solid Au(CNtBu)(CF3) (CF3 has SMILES F[C-](F)F), molecular crystal, space group P21/c, 8 formula units per primitive cell, an ordered model of a disordered crystal / rev-vdW-DF2 (remark: this method missed its lab check on differences between like compounds; this functional's sublimation energies depend on the pseudopotentials) / subl. enthalpy (298 K): 102.5 kJ mol⁻¹
sublimation In2(C8H18As)2(Et)4(s) → In2(C8H18As)2(Et)4(g) (C8H18As has SMILES CC(C)(C)[As-]C(C)(C)C), crystal of discrete molecules packed in P2/c, 2 f.u. in the primitive cell / PBE0-D4//rev-vdW-DF2 (remark: the same calculation in rev-vdW-DF2 missed its lab check on differences between like compounds) / subl. enthalpy (298 K): 125.0 kJ mol⁻¹
solid Cu(C7H11N2)(C6H12) (C7H11N2 has SMILES CC([NH-])=CC1=NCCC1, C6H12 has SMILES C=CC(C)(C)C), molecular lattice, space group P212121, primitive-cell Z = 4 / r²SCAN-D4//rev-vdW-DF2 (remark: the same calculation in rev-vdW-DF2 missed its lab check on differences between like compounds) / subl. enthalpy (298 K): 101.7 kJ mol⁻¹
sublimation 1/2 Hf2(C6H15NSi)2(NMe2)4(s) → HfC10H27N3Si(g) (C6H15NSi has SMILES CC(C)(C)[Si](C)(C)[N-2]), crystal of discrete molecules packed in P21/c, 2 f.u. in the primitive cell / PBE0-D4//rev-vdW-DF2 (remark: the same calculation in rev-vdW-DF2 missed its lab check on differences between like compounds) / subl. enthalpy (298 K): 337.4 kJ mol⁻¹
sublimation Sn3(Me)6S3(s) → Sn3(Me)6S3(g), molecular lattice, space group P43212, primitive-cell Z = 4 / PBE0-D4//rev-vdW-DF2 (remark: the same calculation in rev-vdW-DF2 missed its lab check on differences between like compounds) / subl. enthalpy (298 K): 115.7 kJ mol⁻¹
the sublimation In2(mmp)2(Me)4(s) → In2(mmp)2(Me)4(g), molecular crystal, space group P21/c, 2 formula units per primitive cell / r²SCAN-D4//rev-vdW-DF2 (remark: the same calculation in rev-vdW-DF2 missed its lab check on differences between like compounds) / subl. enthalpy (298 K): 106.1 kJ mol⁻¹
solid C10H24Cl2GeN6 (SMILES CN(C)C(=[N][Ge]([Cl])([Cl])[N]=C(N(C)C)N(C)C)N(C)C), crystal of discrete molecules packed in P21/c, 4 f.u. in the primitive cell / r²SCAN-D4//rev-vdW-DF2 (remark: the same calculation in rev-vdW-DF2 missed its lab check on differences between like compounds) / subl. enthalpy (298 K): 122.6 kJ mol⁻¹
FeRu2(CO)12 in the solid state, molecular crystal, space group Aea2, 4 formula units per primitive cell / PBE0-D4//rev-vdW-DF2 (remark: the same calculation in rev-vdW-DF2 missed its lab check on differences between like compounds) / subl. enthalpy (298 K): 97.3 kJ mol⁻¹